DFT results

Compound	Symmetry	Case	Method	Remark	Result	experiment
millerite-type nickel(II) selenide	-	-	r2SCAN meta-GGA	-	density 7.243 g/cm³; mean distance to the nearest neighbour 2.372 Å; lattice constant a 9.943 Å; lattice constant c 3.318 Å; mean distance from Se to its 5 nearest neighbours 2.408 Å	density 7.114 g/cm³ (γ, millerite type, powder, X-ray), a = 10.01 Å (mäkinenite (γ))
Zn2SeTe	P-4m2, #115	-	DFT (PBEsol)	-	density 5.598 g/cm³; mean distance to the nearest neighbour 2.504 Å; lattice constant a 4.144 Å; lattice constant c 5.826 Å; mean distance from Zn to its 4 nearest neighbours 2.534 Å	-
BaSrZr2O6	P4/mmm, #123	-	DFT (PBEsol)	-	density 5.815 g/cm³; mean distance to the nearest neighbour 2.243 Å; lattice constant a 4.158 Å; lattice constant c 8.315 Å; mean distance from Zr to its 6 nearest neighbours 2.079 Å	-
CoPd	P-6m2, #187	-	DFT (PBE)	-	density 10.26 g/cm³; mean distance to the nearest neighbour 2.635 Å; lattice constant a 2.696 Å; lattice constant c 4.253 Å; mean distance from Pd to its 12 nearest neighbours 2.665 Å	-
Fe4Sb2TeSe	P-6m2, #187	2 + 2 superlattice	DFT (PBEsol)	-	density 8.580 g/cm³; mean distance to the nearest neighbour 2.493 Å; lattice constant a 3.909 Å; lattice constant c 19.70 Å; mean distance from Te to its 6 nearest neighbours 2.577 Å; mean distance from Se to its 6 nearest neighbours 2.544 Å	-
Y2CF	R-3m, #166	-	DFT (PBEsol)	-	density 5.517 g/cm³; mean distance to the nearest neighbour 2.463 Å; lattice constant a 3.548 Å; lattice constant c 17.30 Å; mean distance from Y to its 6 nearest neighbours 2.508 Å	-
NaLiAs2Se4	Cm, #8	2 + 2 superlattice	DFT (PBEsol)	-	density 4.578 g/cm³; mean distance to the nearest neighbour 2.471 Å; lattice constant a 5.588 Å; lattice constant b 5.482 Å; lattice constant c 23.53 Å; β of the conventional cell 93.79 °	-
InGaSb2	P3m1, #156	3 + 3 superlattice	r2SCAN meta-GGA	-	density 5.542 g/cm³; mean distance to the nearest neighbour 2.727 Å; lattice constant a 4.474 Å; lattice constant c 22.20 Å; mean distance from In to its 4 nearest neighbours 2.799 Å; mean distance from Ga to its 4 nearest neighbours 2.706 Å	-
Sr2HfTaO6	P4/mmm, #123	2 + 2 superlattice	DFT (PBEsol)	-	density 7.832 g/cm³; mean distance to the nearest neighbour 2.190 Å; lattice constant a 4.058 Å; lattice constant c 16.24 Å; mean distance from Ta to its 6 nearest neighbours 2.021 Å; mean distance from Hf to its 6 nearest neighbours 2.038 Å	-
CrMoNi6	P2_1/m, #11	2 + 2 superlattice	DFT (PBE)	not the ground state	density 9.034 g/cm³; mean distance to the nearest neighbour 2.479 Å; lattice constant a 4.408 Å; lattice constant b 4.164 Å; lattice constant c 10.02 Å; β of the conventional cell 90.08 °	-
HfMoV2O8	C222, #21	2 + 2 superlattice	DFT (PBEsol)	-	density 5.835 g/cm³; mean distance to the nearest neighbour 1.934 Å; lattice constant a 5.454 Å; lattice constant b 9.676 Å; lattice constant c 10.88 Å; mean distance from Mo to its 6 nearest neighbours 1.950 Å	-
Hf4CN	I-4m2, #119	-	DFT (PBEsol)	-	density 13.08 g/cm³; mean distance to the nearest neighbour 2.218 Å; lattice constant a 4.473 Å; lattice constant c 9.389 Å; mean distance from Hf to its 3 nearest neighbours 2.233 Å	-
VCrMo2N4	P-3m1, #164	1 + 1 superlattice	DFT (PBE)	doubtful	density 7.853 g/cm³; mean distance to the nearest neighbour 2.086 Å; lattice constant a 2.805 Å; lattice constant c 10.88 Å; mean distance from Cr to its 6 nearest neighbours 2.047 Å; mean distance from V to its 6 nearest neighbours 2.071 Å	-
Mg3Sb2As2P2	Cmm2, #35	1 + 1 superlattice	r2SCAN meta-GGA	-	density 3.647 g/cm³; mean distance to the nearest neighbour 2.651 Å; lattice constant a 8.701 Å; lattice constant b 8.851 Å; lattice constant c 6.246 Å; mean distance from P to its 5 nearest neighbours 2.646 Å	-
Hf2PtAl	Pmmm	-	r2SCAN meta-GGA	-	density 13.33 g/cm³; mean distance to the nearest neighbour 2.878 Å; lattice constant a 3.137 Å; lattice constant b 3.959 Å; lattice constant c 5.810 Å; mean distance from Al to its 12 nearest neighbours 2.958 Å	-
CrFeTe2	Pmma, #51	1 + 1 superlattice	DFT (PBEsol)	not the ground state	density 7.866 g/cm³; mean distance to the nearest neighbour 2.680 Å; lattice constant a 5.436 Å; lattice constant b 4.056 Å; lattice constant c 6.952 Å; mean distance from Cr to its 8 nearest neighbours 2.719 Å	-
Ta4NbVN6	P-6, #174	2 + 2 superlattice	DFT (PBEsol)	-	density 12.12 g/cm³; mean distance to the nearest neighbour 2.053 Å; lattice constant a 5.135 Å; lattice constant c 11.42 Å; mean distance from Nb to its 6 nearest neighbours 2.149 Å; mean distance from V to its 6 nearest neighbours 2.098 Å	-
SrMgZnN2	P2/m, #10	1 + 1 superlattice	DFT (PBE)	-	density 4.807 g/cm³; mean distance to the nearest neighbour 2.244 Å; lattice constant a 6.208 Å; lattice constant b 3.596 Å; lattice constant c 6.354 Å; β of the conventional cell 90.16 °	-
Mo2W2SeTe7	Pm	1 + 1 superlattice	rev-vdW-DF2	-	density 8.537 g/cm³; mean distance to the nearest neighbour 2.688 Å; lattice constant a 6.069 Å; lattice constant b 3.505 Å; lattice constant c 14.00 Å; β of the conventional cell 90.03 °	-
InBNAs	R3m, #160	-	DFT (PBEsol)	-	density 6.031 g/cm³; mean distance to the nearest neighbour 1.833 Å; lattice constant a 3.451 Å; lattice constant c 17.19 Å; mean distance from As to its 3 nearest neighbours 2.133 Å	-
CdAg	P-3m1, #164	2 + 2 superlattice	DFT (PBE)	-	density 9.246 g/cm³; mean distance to the nearest neighbour 2.944 Å; lattice constant a 3.057 Å; lattice constant c 9.779 Å; mean distance from Cd to its 12 nearest neighbours 3.073 Å; mean distance from Ag to its 12 nearest neighbours 3.000 Å	-
Ta3Ti3BSi2	P31m, #157	2 + 2 superlattice	DFT (PBE)	-	density 9.207 g/cm³; mean distance to the nearest neighbour 2.521 Å; lattice constant a 6.797 Å; lattice constant c 6.792 Å; mean distance from Ti to its 2 nearest neighbours 2.497 Å; mean distance from Ta to its 2 nearest neighbours 2.540 Å	-
CuTaO3	R-3c, #167	-	DFT-LDA	-	density 9.068 g/cm³; mean distance to the nearest neighbour 1.951 Å; lattice constant a 5.124 Å; lattice constant c 14.13 Å; mean distance from Ta to its 6 nearest neighbours 1.990 Å	-
Ca4AsPO	P4/mmm, #123	2 + 2 superlattice	DFT (PBEsol)	-	density 3.088 g/cm³; mean distance to the nearest neighbour 2.529 Å; lattice constant a 4.483 Å; lattice constant c 15.10 Å; mean distance from P to its 9 nearest neighbours 3.091 Å; mean distance from As to its 9 nearest neighbours 3.116 Å	-